Chromium substituting for hafnium in monoclinic HfO2 (total magnetic moment 2 μB for q = +2 and 1 μB for q = +1) was studied in DD-r2SCAN (remark: the same atoms are lower as another defect; such values missed their lab check), where its effective vibrational quantum ħΩ at charge +2 along the generalized coordinate Q between charge states +2 and +1 equals 24 meV, its E(q = +1, R_eq of q = +2) − E(q = +1, R_eq of q = +1) equals 1.08 eV, its electron–phonon coupling strength (Huang–Rhys factor) in charge state +1, from the geometry of charge state +2 equals 34, its effective vibrational quantum ħΩ at charge +1 along the generalized coordinate Q between charge states +2 and +1 equals 26 meV and its emission bandwidth at 0 K for electron capture by a center of charge +2 equals 0.40 eV.
Within RPA@PBEsol//r2SCAN+rVV10, pyridine adsorbed on bare W(110) (coverage 0.88 per nm², intact) (remark: not checked against measurements; the RPA's k-mesh may be too coarse) is found to have an adsorption energy, defined as E(adsorbate/surface) − E(surface) − E(free adsorbate) of -2.70 eV.
Within RPBE ΔSCF on r2SCAN+rVV10 geometries, a C atom (bonded to 3 H and C; C-C 1.51 Å) of intact adsorbed acetylacetone (enol) on bare Ir(111) (coverage 0.98 per nm²) (remark: not checked against measurements) is found to have a core-level C 1s binding-energy shift (relative to C bonded to 3 H and C in gaseous Hacac, 1.50 Å from its heavy neighbour, after adding the adsorbate-free surface's work function) of -1.28 eV.
the reaction Co(EtCp)2* → Co(cyclo[C(CHCH3)CHCHCHCH])(EtCp)* + H* on Co(0001) was studied in RPBE//rev-vdW-DF2 (remark: this method puts whole depositions too far uphill), where its energy of reaction with all species adsorbed separately equals 1.00 eV.
the isolated neutral Nb–In diatomic system (lowest state found, impact parameter b = 0, vs. E_cm) was studied in scalar-relativistic LDA (remark: not checked against measurements), where its minimum interatomic separation R_min in a collision at 1000 eV equals 0.696 Å and its minimum interatomic separation R_min in a collision at 3000 eV equals 0.4936 Å.
electron-impact ion-pair formation from gas-phase RhO2 giving RhO⁺ and O⁻ was studied in B2GP-PLYP-D3(BJ)//ωB97X-D3(BJ) (remark: not checked against measurements), where its thermochemical threshold at 0 K equals 12.08 eV.
polar o-HfO2 with 6.25% of the cations replaced by Ba and 3.12% of the O sites left vacant as compensation (0 GPa, one Hf30Ba2O62 quasirandom supercell, lowest of the unconstrained ferroelectric switching paths found, 32 formula units) was studied in LDA (remark: not checked against measurements), where its ferroelectric switching barrier equals 23.2 meV per formula unit.
Within r2SCAN on r2SCAN+rVV10 geometries, a surface Ru atom (bonded to 9 Ru, and to Sn of the adsorbate; level with the adsorbate-free surface's top heavy atom; one of 2 alike) beside reacted SnCl4 (split into Sn (on Ru) and 4 × Cl (on Ru)) on bare Ru(0001) surface (θ = 0.99 nm⁻²) (remark: other products may be lower) is found to have a ground-state partial charge on Ru from Bader analysis of -0.16 e, a Bader charge on Ru in the core-hole state, including the charge of the hole of -0.43 e and a range of initial-state Ru 3d5/2 core-level shifts among like atoms (max − min) of 0.11 eV.
A surface N atom (bonded to H and 2 Si; 0.3 Å below the adsorbate-free surface's top heavy atom) beside reacted HCl (split into Cl (on Si) and H (on N)) on β-Si3N4 (0001) surface without adsorbates (θ = 0.67 nm⁻²) was studied in HSE06 ΔSCF on r2SCAN+rVV10 geometries (remark: its lab check passed, but had no case like this; the surface is metastable, as it has a lower form; other products may be lower), where its E_B(N 1s) (adsorbate-free surface E_vac = 0, calibrated to one experimental line) equals 403.56 eV and its N 1s chemical shift referenced to the substrate's own N 1s line equals 0.90 eV.
Within rev-vdW-DF2, Ge in place of one Al atom 5.7 Å below the Al-terminated NiAl(100) surface is found to have a height of Ge relative to the top atomic plane of the clean surface of -5.73 Å, a Ge off-centering distance of 0.00 Å, a shortest Ge–Ni distance of 2.46 Å, a shortest Ge–Al distance of 2.88 Å, a net Bader charge of Ge of -0.06 e and a maximum atomic displacement d_max in the host of 0.03 Å.
Vacancy-mediated germanium diffusion on the silicon sublattice in fluorite-type CoSi2 in Fm-3m, No. 225 (path: the lowest for long-range travel) was studied in RPBE (remark: a rival form or path lies close; not checked against measurements), where its lowest principal value of the migration dipole tensor, P_saddle − ⟨P_ground⟩ with the ground state averaged over its orientations (positive when it dilates the lattice) equals -3.3 eV, its intermediate principal component of the activation elastic dipole, saddle point minus orientation-averaged ground state (positive if it expands the crystal) equals -1.8 eV and its highest principal value of the activation elastic dipole tensor (saddle point minus orientation-averaged ground state, positive for expansion) equals 12.4 eV.
Within HSE06, free-standing 2H-MoS2 monolayer with Ag at the S site (remark: such sites, shapes and spins missed their lab check) is found to have a N_↑ − N_↓ (q = +1) of 0.0 μB, a minimum Ag–Mo distance for defect charge +1 of 2.85 Å, a q_Bader(Ag), charge state +1 of 0.20 e, a N_↑ − N_↓ (q = 0) of 1 μB, a minimum Ag–Mo distance for defect charge 0 of 2.83 Å and a q_Bader(Ag), charge state 0 of 0.19 e.